First-principles data

RuSi thermal ALD ([RuCl2(CO)3]2/purge/Si3H8/purge) on RuSi(110) (CsCl-type, Ru/Si-terminated), doses: 10 Pa for 2 s then 100 Pa for 10 s, with 5 s purges by a mean-field microkinetic model on rev-vdW-DF2 (worse than guessing on published processes) (remark: this model missed its lab check; growth from the precursor alone may be false; the model has no sink for the precursor's carbon, so any that stays limits growth; some by-products' volatility is assumed; self-limited growth, off the film's composition, with solid SiC favoured) -> net Ru growth per cycle (100 °C) 0.79 atoms/nm², net Si growth per cycle (100 °C) 1.2 atoms/nm²
Ru deposition on an Ru(10-15) substrate by thermal ALD with sequential exposures to RuO4 and then SiH4, doses: 10 Pa for 2 s then 100 Pa for 10 s, with 5 s purges by a mean-field microkinetic model on optB88-vdW//rev-vdW-DF2 (worse than guessing on published processes) (remark: this model missed its lab check; every site acts as a step edge in the model; saturation is unsure, as dense layers rebuild the surface; no growth of Ru, with solid SiO2 favoured; that may be false, as this functional puts deposition too far uphill; the precursor alone deposits more if its residues can form a compound) -> net Ru growth per cycle (400 °C) 0.0089 atoms/nm²